DFT results

According to MS-PBEl, a gold atom occupying a palladium lattice site (12-fold site) in PdNi₂Ge₂ (palladium nickel germanide) [P1] (sublattice concentration 1/6) has a density of states N(E) averaged over approximately EF ± 0.4 eV of 0.421 states/eV per atom.
According to TM, BaMg₂Au intermetallic [R3m] has a density of states N(E) averaged over approximately EF ± 0.4 eV of 0.733 states/eV per atom.
According to PBEsol, a palladium atom occupying a platinum lattice site in orthorhombic PtSi [Pnma] (x_Pd = 6.25%) has a density of states N(E) averaged over approximately EF ± 0.4 eV of 0.240 states/eV per atom.
According to r2SCAN+SOC, a neutral Au interstitial in BaCaAu10 [Pmmm] (24-atom cell) has a density of states N(E) averaged over approximately EF ± 0.4 eV of 0.332 states/eV per atom.
According to r2SCAN+SOC, Ti₂Rh intermetallic [I4/mmm] has a density of states N(E) averaged over approximately EF ± 0.4 eV of 0.559 states/eV per atom.
At the r2SCAN+SOC level, a tin atom occupying a germanium lattice site in Zr₄RhGe (zirconium rhodium germanide) [I422] (sublattice concentration 1/4) shows a density of states N(E) averaged over approximately EF ± 0.4 eV of 0.953 states/eV per atom.
According to HSE06, a zinc atom occupying a palladium lattice site in Ti₆PdAu intermetallic [Pm-3] (sublattice concentration 1/4) has a density of states N(E) averaged over approximately EF ± 0.4 eV of 0.716 states/eV per atom.
According to r2SCAN+D3(BJ), Ta2CSe2 [C2/m] has a density of states N(E) averaged over approximately EF ± 0.4 eV of 0.203 states/eV per atom.
At the PBEsol level, neutral antisite scandium on the palladium sublattice (12-fold site) in ScPd₅S (scandium palladium sulfide) [P4/mmm] (28-atom simulation cell) shows a density of states N(E) averaged over approximately EF ± 0.4 eV of 0.433 states/eV per atom.
According to PBEsol, Ge substituting for Si (site 4 of 4) in IrPt2PdSi4 [Pm] (12.5% Ge) has a density of states N(E) averaged over approximately EF ± 0.4 eV of 0.238 states/eV per atom.
According to PBEsol, a neutral scandium vacancy defect in Sc₂TiZnN (scandium titanium zinc nitride) [P4/mmm] (30-atom simulation cell) has a density of states N(E) averaged over approximately EF ± 0.4 eV of 0.743 states/eV per atom.
At the PBEsol level, neutral antisite aluminum on the gallium sublattice in CuGa₄AlO₈ (copper gallium aluminum oxide) [F-43m] (28-atom simulation cell) shows a density of states N(E) averaged over approximately EF ± 0.4 eV of 0.477 states/eV per atom.
At the GAM level, V₆IrNi intermetallic [Pm-3] shows a density of states N(E) averaged over approximately EF ± 0.4 eV of 1.093 states/eV per atom.
According to r2SCAN, an iridium atom occupying a platinum lattice site in PtZn₃ intermetallic [I4/mmm] (sublattice concentration 1/9) has a density of states N(E) averaged over approximately EF ± 0.4 eV of 0.225 states/eV per atom.
According to r2SCAN, neutral antisite cobalt on the tungsten sublattice in WCo₂Ga intermetallic [P4/mmm] (32-atom simulation cell) has a density of states N(E) averaged over approximately EF ± 0.4 eV of 0.672 states/eV per atom.
At the vdW-DF3-opt2 level, a hafnium atom occupying a zirconium lattice site (7-fold site) in Zr₅Ge₄ (zirconium germanide) [P6₃/mcm] (sublattice concentration 1/20) shows a density of states N(E) averaged over approximately EF ± 0.4 eV of 0.533 states/eV per atom.
According to HSE06, a platinum atom occupying a palladium lattice site (next to 2 Cu, 2 In and 8 Pd) in Pd₆CuIn intermetallic [P4/mmm] (sublattice concentration 1/24) has a density of states N(E) averaged over approximately EF ± 0.4 eV of 0.636 states/eV per atom.
At the rVV10 level, Sn substituting for Mn in Ge2MnTe4 [R-3m] (1 in 4) shows a density of states N(E) averaged over approximately EF ± 0.4 eV of 0.399 states/eV per atom, a spin polarization P close to the Fermi level of 13.65 %, a net μ_spin per cell of 8.53 μB and a largest single-site spin moment (m_max) of 3.249 μB.
According to LDA, neutral antisite tellurium on the selenium sublattice (next to 6 Sb) in ScSbSeTe₂ [C2/m] (30-atom simulation cell) has a density of states N(E) averaged over approximately EF ± 0.4 eV of 0.217 states/eV per atom.
According to HSE06, CaY3 [P-6m2] has a density of states N(E) averaged over approximately EF ± 0.4 eV of 1.284 states/eV per atom.
At the PBEsol level, Ni₂RhPdAsP [P4mm] shows a density of states N(E) averaged over approximately EF ± 0.4 eV of 0.473 states/eV per atom, a polycrystalline shear modulus in the Voigt-Reuss-Hill approximation of 35.55 GPa, a Hill-averaged Young's modulus of 100.8 GPa, a c11 of 220.8 GPa, a c12 of 202.4 GPa and a c13 of 164.2 GPa.
At the mBEEF level, a neutral hydrogen interstitial in Hf₉TiIn₂ intermetallic [P4/mmm] (24-atom simulation cell) shows a density of states N(E) averaged over approximately EF ± 0.4 eV of 0.978 states/eV per atom.
According to r2SCAN, a neutral Au-on-Sn antisite (4-fold site) in Pd6AuSn12 [R-3] (38-atom cell) has a density of states N(E) averaged over approximately EF ± 0.4 eV of 0.422 states/eV per atom.
According to r2SCAN, Ag₂PdCd intermetallic [P4/mmm] has a density of states N(E) averaged over approximately EF ± 0.4 eV of 0.265 states/eV per atom.
At the r2SCAN level, LaNb₂Fe₉ intermetallic [C2/m] shows a density of states N(E) averaged over approximately EF ± 0.4 eV of 0.779 states/eV per atom, a spin polarization P close to the Fermi level of -9.16 % and a largest single-site spin moment (m_max) of 2.720 μB.
At the r2SCAN level, Pd₃AgSe₆ (palladium silver selenide) [R3] (remark: doubtful) shows a density of states N(E) averaged over approximately EF ± 0.4 eV of 0.436 states/eV per atom.
At the PBEsol level, Zr₃Ta₃Ir₂ intermetallic [R32] shows a density of states N(E) averaged over approximately EF ± 0.4 eV of 0.799 states/eV per atom and an enthalpy of mixing ΔH_mix from the Pm-3n end members Zr₃Ir and Ta₃Ir of 51.15 meV/atom.
At the rVV10 level, Lu substituting for Y in YHfCo4 [F-43m] (1 in 4) shows a density of states N(E) averaged over approximately EF ± 0.4 eV of 1.251 states/eV per atom, a spin polarization P close to the Fermi level of -39.56 %, a net μ_spin per cell of 11.76 μB and a largest single-site spin moment (m_max) of 0.892 μB.
According to HSE06, W₄Ti₂CN₅ [P3m1] has a density of states N(E) averaged over approximately EF ± 0.4 eV of 0.311 states/eV per atom.
According to HSE06, In substituting for Y in ThSi2-type YSi2 [I41/amd] (1 in 10) has a density of states N(E) averaged over approximately EF ± 0.4 eV of 0.345 states/eV per atom.
According to PBEsol, Pb substituting for Ta in TaMnIr2 [P4/mmm] (1 in 8) has a density of states N(E) averaged over approximately EF ± 0.4 eV of 0.749 states/eV per atom, a spin polarization P close to the Fermi level of -28.63 %, a net μ_spin per cell of 16.19 μB and a largest single-site spin moment (m_max) of 2.380 μB.
According to r2SCAN, Ni substituting for Co (11-fold site) in CuCo2Ge2 [P2/c] (1 in 12) has a density of states N(E) averaged over approximately EF ± 0.4 eV of 0.454 states/eV per atom, a spin polarization P close to the Fermi level of -6.00 %, a net μ_spin per cell of 5.081 μB and a largest single-site spin moment (m_max) of 0.813 μB.